Compound & Space group & Functional & Result \\
\hline
TiMo$_{2}$Te$_{6}$ & No. 12 & r2SCAN+rVV10 & volume 26.6 Å³/atom \\
La2YMg3 & P4/mmm & r2SCAN meta-GGA & volume 30.1 Å³/atom \\
Y$_{8}$As$_{4}$Se$_{3}$ & No. 12 & r2SCAN+rVV10 & band centre from the Fermi level (filled shells, Se 4p) -4.96 eV \\
K$_{3}$RhV$_{2}$O$_{8}$ & No. 164 & r2SCAN meta-GGA & electrons per atom (filled shells, K 3p) 6.0; band centre from the valence band top (filled shells, K 3p) -12.47 eV; electrons per atom (filled shells, Rh 4d) 7.1; band centre from the valence band top (filled shells, Rh 4d) -2.57 eV; electrons per atom (filled shells, V 3d) 3.0; band centre from the valence band top (filled shells, V 3d) -4.13 eV \\
Pd$_{5}$AuAs$_{2}$ & No. 71 & r2SCAN meta-GGA & volume 16.5 Å³/atom \\
Rh$_{4}$PdGa$_{3}$ & No. 123 & r2SCAN meta-GGA & bulk modulus 210 GPa \\
MgInSn & No. 10 & r2SCAN meta-GGA & theoretical band gap with spin-orbit coupling 0.00 eV \\
CaCu9Zn2 & I41/amd & r2SCAN meta-GGA & quadrupole coupling size (Zn) 6.54 MHz; highest NQR line (Zn) 1.77 MHz \\
La$_{2}$Ni$_{4}$Ga$_{3}$Ge & No. 115 & r2SCAN meta-GGA & unscreened plasma energy of free electrons 3.91 eV; least unscreened plasma energy over polarisations 2.73 eV; lowest plasmon 13.51 eV; plasmonic quality −ε1/ε2 at 633 nm 0.38; sunlight absorbed by an opaque piece 39 %; daylight through a 10 nm film 32 % \\
Li3LaNp2S6 & C2/m & r2SCAN meta-GGA & mean electron effective mass 0.58 m_e \\
Li$_{7}$Ge$_{2}$ & No. 65 & r2SCAN meta-GGA & formation energy -0.34 eV/atom \\
Ba$_{2}$HfMoO$_{6}$ & No. 139 & r2SCAN+U & theoretical least direct gap 0.82 eV; theoretical band gap with spin-orbit coupling 0.79 eV \\
Na$_{2}$NbI$_{6}$ & No. 148 & r2SCAN+rVV10 & sizes of spin moments (with spin-orbit coupling, Nb) 0.80 μB; net spin moment (with spin-orbit coupling) 1.00 μB per formula unit \\
Na$_{2}$B$_{2}$O$_{4}$(OH)$_{4}$·6H$_{2}$O & No. 2 & r2SCAN+rVV10 & mean Bader charge (Na) 0.89 e; mean Bader charge (H) 0.62 e; mean Bader charge (B) 2.43 e; mean Bader charge (O) -1.18 e \\
Rb$_{3}$PbIn$_{3}$O$_{8}$ & No. 166 & HSE06 hybrid DFT & theoretical least direct gap 3.08 eV; theoretical band gap with spin-orbit coupling 3.05 eV; theoretical least direct gap with spin-orbit coupling 3.07 eV \\
TiW4B6 & Cmmm & r2SCAN meta-GGA & elastic constant (C11) 611 GPa; elastic constant (C12) 217 GPa; elastic constant (C13) 189 GPa; elastic constant (C22) 586 GPa; elastic constant (C23) 241 GPa; elastic constant (C33) 549 GPa \\
Cs3CeBi2Se6 & C2/m & HSE06 hybrid DFT & theoretical band gap 2.58 eV \\
Ni$_{13}$Al$_{2}$ & No. 2 & r2SCAN meta-GGA & electrons per atom (filled shells, Ni 3d) 8.8; band centre from the Fermi level (filled shells, Ni 3d) -2.20 eV; electrons per atom (filled shells, Al 3p) 2.6; band centre from the Fermi level (filled shells, Al 3p) -4.45 eV \\
CaMg$_{2}$Ag$_{3}$ & No. 123 & r2SCAN meta-GGA & electrons per atom (filled shells, Ag 4d) 9.9; band centre from the Fermi level (filled shells, Ag 4d) -5.21 eV \\
Ti$_{4}$TaFe$_{5}$ & No. 123 & r2SCAN meta-GGA & mean Bader charge (Ti) 1.29 e; mean Bader charge (Ta) 0.81 e; mean Bader charge (Fe) -1.20 e \\
MnCo$_{3}$Zn$_{2}$ & No. 65 & r2SCAN meta-GGA & states at the Fermi level per eV per atom of its element (Mn 3d) 0.38; states at the Fermi level per eV per atom of its element (Co 3d) 0.95; states at the Fermi level per eV per atom of its element (Zn 3d) 0.023 \\
Cr$_{3}$Fe$_{3}$GeAs$_{2}$ & No. 189 & r2SCAN meta-GGA & states at the Fermi level per eV per atom of its element (Cr 3d) 0.56; states at the Fermi level per eV per atom of its element (Fe 3d) 0.93; states at the Fermi level per eV per atom of its element (Ge 4s) 0.022; states at the Fermi level per eV per atom of its element (Ge 4p) 0.24; states at the Fermi level per eV per atom of its element (As 4s) 0.016; states at the Fermi level per eV per atom of its element (As 4p) 0.20 \\
Ru$_{6}$ZnP$_{4}$ & No. 187 & r2SCAN meta-GGA & interband ε2 (0.5 eV) 49; interband ε2 (0.75 eV) 42; interband ε2 (1 eV) 35; interband ε2 (1.25 eV) 34; interband ε2 (1.5 eV) 29; interband ε2 (2 eV) 26 \\
CaZrNi$_{2}$As$_{2}$ & No. 194 & r2SCAN meta-GGA & absorption of a small sphere in water (400 to 700 nm) 18 μm²/μm³; absorption of a small sphere in water (700 to 1350 nm) 7.3 μm²/μm³ \\